Simulation summary

aqueous-phase oxidative attack of Cl2 on the Ge–Ge bond of a Ge(GeH3)(OH)2-GeH3 cluster representing germanium, concerted oxidation with 3 additional explicit waters, etchant concentration 1 mol L⁻¹ by r2SCAN-D4/SMD//B3LYP-D4 (remark: this method missed its lab check; ωB97M-V's barriers for Ge and SiGe are far above those from measured etch rates) => maximum Gibbs energy rise from the reactants or any minimum to a later transition state at 25 °C 46.1 kJ mol⁻¹, log10 k (Eyring, per bond, k in s⁻¹, 25 °C, 1 M etchant) 4.7
a Si vacancy near the interface of SiO2 on Si(110), 6.7 Å into the Si from interface 1, at a site bonded to 4 Si by TASK (remark: one site in one model; shallow levels aren't counted; a nearby site is lower; a lower state of another sort isn't counted) => equilibrium trap charge state with EF at Ev of Si 0.00 e, thermodynamically stable charge state for EF at the Si CBM -2 e
clean Mo(110) surface, O atom (bonded to 2 H, and to Mo of the surface) of intact adsorbed H2O, adsorption density 0.89 nm⁻² by RPBE ΔSCF on r2SCAN+rVV10 geometries (remark: at best metastable, as a reacted form is lower) => O 1s BE (vs. EF, one-point calibration to experiment) 533.55 eV
wurtzite GaN with 25% Y on the cation sublattice, fully relaxed, single Ga36Y12N48 SQS by r2SCAN (remark: not checked against measurements) => electromechanical coupling coefficient k_t² 7.7 %